crystal  space group  theory  formation enthalpy [eV/atom]
CrRuAs2  Pmn21  r2SCAN  -0.35
K3CdPu2O9  P-3m1  r2SCAN  -2.26